- AlIn5P5Sb [P3m1, #156]: PET-OMat-S (machine-learned potential) c44 25.00 GPa, ν_VRH 0.286, calculated Vickers hardness (empirical relation) 4.158 GPa, longitudinal wave velocity of the polycrystalline aggregate 4.509 km/s, transverse sound velocity vt of the polycrystalline aggregate 2.469 km/s, Debye temperature from elastic constants 273.6 K
- ScAgSe2 [P-421m]: SevenNet-0 (machine-learned potential) c44 20.97 GPa, ν_VRH 0.328, longitudinal wave velocity of the polycrystalline aggregate 3.797 km/s, transverse sound velocity vt of the polycrystalline aggregate 1.921 km/s, Debye temperature from elastic constants 227.5 K
- Sn2Ir [Fm-3m, #225]: vdW-DF-C09 c44 30.01 GPa, ν_VRH 0.378, longitudinal wave velocity of the polycrystalline aggregate 4.032 km/s, transverse sound velocity vt of the polycrystalline aggregate 1.783 km/s, Debye temperature from elastic constants 214.6 K
- Ti3N [P6322]: MACE-MPA-0 (machine-learned potential) c44 64.38 GPa, ν_VRH 0.291, longitudinal wave velocity of the polycrystalline aggregate 6.923 km/s, transverse sound velocity vt of the polycrystalline aggregate 3.759 km/s, Debye temperature from elastic constants 519.6 K
- Ni3PtLa2 [R-3m, #166]: MACE-MPA-0 (machine-learned potential) c44 26.10 GPa, ν_VRH 0.372, longitudinal wave velocity of the polycrystalline aggregate 3.743 km/s, transverse sound velocity vt of the polycrystalline aggregate 1.688 km/s, Debye temperature from elastic constants 217.9 K
- Ga2Sc3Na3N6 [P-6, #174]: SevenNet-l3i5 (machine-learned potential) c44 47.68 GPa, ν_VRH 0.271, longitudinal wave velocity of the polycrystalline aggregate 6.125 km/s, transverse sound velocity vt of the polycrystalline aggregate 3.432 km/s, Debye temperature from elastic constants 474.1 K
- BaAgSi6 [P4/mmm]: PET-OMat-S (machine-learned potential) c44 21.89 GPa, ν_VRH 0.354, longitudinal wave velocity of the polycrystalline aggregate 4.710 km/s, transverse sound velocity vt of the polycrystalline aggregate 2.237 km/s, Debye temperature from elastic constants 276.6 K
- PtLaBa [P4/nmm, #129]: PET-MAD-S 1.6 (machine-learned potential) c44 5.63 GPa, ν_VRH 0.383
- Pb3AsClBr2 [P4/mmm]: DFT (r2SCAN) (remark: doubtful: differences from other cells or methods may come from unequal k-meshes, smearings or other settings) c44 9.81 GPa
- YbSb2O4I [P4/mmm, #123]: DFT-PBEsol c44 29.10 GPa, ν_VRH 0.255, longitudinal wave velocity of the polycrystalline aggregate 4.189 km/s, transverse sound velocity vt of the polycrystalline aggregate 2.402 km/s, Debye temperature from elastic constants 314.7 K
- AgWHf [P4/nmm, #129]: PET-OMAD-S (machine-learned potential) c44 92.25 GPa, ν_VRH 0.323, longitudinal wave velocity of the polycrystalline aggregate 4.104 km/s, transverse sound velocity vt of the polycrystalline aggregate 2.101 km/s, Debye temperature from elastic constants 269.9 K
- Cu3Au-type Ir3Ti, at 2 GPa: DFT (LDA) c44 269.2 GPa, ν_VRH 0.263, longitudinal wave velocity of the polycrystalline aggregate 5.723 km/s, transverse sound velocity vt of the polycrystalline aggregate 3.245 km/s, Debye temperature from elastic constants 448.4 K
- Si3H12AlN [R3m]: rVV10 c44 4.68 GPa
- La2PO2 [I4/mmm, #139]: PET-OMat-S (machine-learned potential) c44 13.23 GPa, ν_VRH 0.342, longitudinal wave velocity of the polycrystalline aggregate 4.184 km/s, transverse sound velocity vt of the polycrystalline aggregate 2.051 km/s, Debye temperature from elastic constants 248.9 K
- In3Hg2Li3Se8 [P-4, #81]: PET-OMat-S (machine-learned potential) c44 20.35 GPa, ν_VRH 0.312, longitudinal wave velocity of the polycrystalline aggregate 3.141 km/s, transverse sound velocity vt of the polycrystalline aggregate 1.643 km/s, Debye temperature from elastic constants 180.2 K
- Ga3In3N2As4 [P3m1, #156]: PET-MAD-S 1.6 (machine-learned potential) c44 32.00 GPa, ν_VRH 0.283, calculated Vickers hardness (empirical relation) 5.949 GPa, longitudinal wave velocity of the polycrystalline aggregate 4.730 km/s, transverse sound velocity vt of the polycrystalline aggregate 2.603 km/s, Debye temperature from elastic constants 313.2 K
- NiPd2Co2 [I4mm, #107]: EAM (force field) c44 87.47 GPa, ν_VRH 0.357, longitudinal wave velocity of the polycrystalline aggregate 4.917 km/s, transverse sound velocity vt of the polycrystalline aggregate 2.321 km/s, Debye temperature from elastic constants 333.3 K
- Bi3Ba7S2 [I4/mmm, #139]: SevenNet-l3i5 (machine-learned potential) c44 6.84 GPa, ν_VRH 0.327, longitudinal wave velocity of the polycrystalline aggregate 2.969 km/s, transverse sound velocity vt of the polycrystalline aggregate 1.506 km/s, Debye temperature from elastic constants 141.8 K
- BaMgAg2As2O8 [P-3]: SevenNet-0 (machine-learned potential) c44 24.87 GPa, ν_VRH 0.333, longitudinal wave velocity of the polycrystalline aggregate 4.450 km/s, transverse sound velocity vt of the polycrystalline aggregate 2.225 km/s, Debye temperature from elastic constants 306.0 K
- B2Al5As4P3 [R3m]: PET-OMat-S (machine-learned potential) c44 40.74 GPa, ν_VRH 0.265, calculated Vickers hardness (empirical relation) 6.862 GPa, longitudinal wave velocity of the polycrystalline aggregate 6.550 km/s, transverse sound velocity vt of the polycrystalline aggregate 3.706 km/s, Debye temperature from elastic constants 454.4 K
- ω-Mo: EAM (force field) (remark: doubtful: it relaxed to a cell whose proportions differ from the given one's by over 8%) c44 41.71 GPa, ν_VRH 0.294, longitudinal wave velocity of the polycrystalline aggregate 4.977 km/s, transverse sound velocity vt of the polycrystalline aggregate 2.687 km/s, Debye temperature from elastic constants 347.7 K; vs experiment: Mo (bcc, Im-3m): Poisson's ratio 0.293 (298 K), longitudinal speed of sound 6250 m/s, transverse speed of sound 3350 m/s, or 3.35 km/s; Mo (phase not stated): Debye temperature 450 K (limit as T approaches 0 K)
- Zr2PdMn3Al2 [P3m1]: MACE-MPA-0 (machine-learned potential) c44 44.33 GPa, ν_VRH 0.312, longitudinal wave velocity of the polycrystalline aggregate 4.438 km/s, transverse sound velocity vt of the polycrystalline aggregate 2.321 km/s, Debye temperature from elastic constants 303.2 K
- InZn4Cu5 [P4/mmm, #123]: MACE-MPA-0 (machine-learned potential) c44 52.29 GPa, ν_VRH 0.380
- Zr6N [P-31m, #162]: SevenNet-0 (machine-learned potential) c44 16.49 GPa, ν_VRH 0.420, longitudinal wave velocity of the polycrystalline aggregate 4.062 km/s, transverse sound velocity vt of the polycrystalline aggregate 1.509 km/s, Debye temperature from elastic constants 184.1 K
- NbZr2HfS8 [I4/mmm, #139]: MACE-MPA-0 (machine-learned potential) c44 3.85 GPa, ν_VRH 0.440
- MoLa6O12 [R-3, #148]: PET-OMat-S (machine-learned potential) c44 52.71 GPa, ν_VRH 0.305, longitudinal wave velocity of the polycrystalline aggregate 5.619 km/s, transverse sound velocity vt of the polycrystalline aggregate 2.974 km/s, Debye temperature from elastic constants 391.3 K
- NbRhCoCu [F-43m]: DFT-PBEsol c44 115.7 GPa, ν_VRH 0.423
- In5AuY3 [P-62m, #189]: MACE-MPA-0 (machine-learned potential) c44 41.99 GPa, ν_VRH 0.292, longitudinal wave velocity of the polycrystalline aggregate 3.538 km/s, transverse sound velocity vt of the polycrystalline aggregate 1.917 km/s, Debye temperature from elastic constants 217.7 K
- SrAuTeF [P4/nmm]: PBEsol+D3 (remark: doubtful: the cell is unstable against strain in DFT) c44 8.81 GPa, ν_VRH 0.398, longitudinal wave velocity of the polycrystalline aggregate 3.156 km/s, transverse sound velocity vt of the polycrystalline aggregate 1.300 km/s, Debye temperature from elastic constants 158.8 K
- Zn4Pt5Fe [P4/mmm, #123]: DFT-PBEsol c44 95.68 GPa, ν_VRH 0.334, longitudinal wave velocity of the polycrystalline aggregate 4.487 km/s, transverse sound velocity vt of the polycrystalline aggregate 2.242 km/s, Debye temperature from elastic constants 311.7 K
- FeCoAs [P4/nmm, #129]: PET-OMat-S (machine-learned potential) c44 12.71 GPa, ν_VRH 0.371, longitudinal wave velocity of the polycrystalline aggregate 4.658 km/s, transverse sound velocity vt of the polycrystalline aggregate 2.112 km/s, Debye temperature from elastic constants 302.9 K
- Mg5RhAg [P4/mmm]: PET-OMAD-S (machine-learned potential) c44 34.67 GPa, ν_VRH 0.294, longitudinal wave velocity of the polycrystalline aggregate 4.758 km/s, transverse sound velocity vt of the polycrystalline aggregate 2.568 km/s, Debye temperature from elastic constants 317.6 K